First-principles data

formula	system	method	net unpaired spin on all lanthanum atoms combined [electrons]	net unpaired spin on all manganese atoms combined [electrons]	net unpaired spin on all oxygen atoms combined [electrons]
hexagonal La2O3	manganese atom occupying a lanthanum lattice site, charge state 0, total spin 2, approximate point group C1	DFT-HSE06	0.02	3.83	0.15